Simulation summary

crystal & case & method & remark & result \\
\hline
(101)-oriented α-cristobalite SiO2 with 4.9 single surface silanol groups per square nanometer & etch step (*O)3HfF + HF(g) → (*O)2HfF2···*OH (HF adding across the Hf-O back bond; Hf in place of the reacting Si atom), A_cell = 1.63 nm² & HSE06-D3(BJ)//r2SCAN+rVV10 & r2SCAN+rVV10 missed its lab check on barriers; a lower path may exist & energy barrier from the adsorbed reactants to the transition state 0.37 eV; ETS (relative to separated reactants) -0.38 eV; reverse barrier height 0.41 eV \\
otherwise H-covered Si(001)-2×1 with rebonded SB steps & reaction AsCl3(g) → AsCl2* + Cl* (dissociative adsorption) at two neighbouring rebonded atoms at a step's foot (bare Si and bare Si), 4.73 nm² cell & r2SCAN+rVV10 & this method missed its lab check on barriers; no saddle was found; the barrier from the intact adsorbed state is unknown & ΔE‡ (from the start of the path) 0.00 eV \\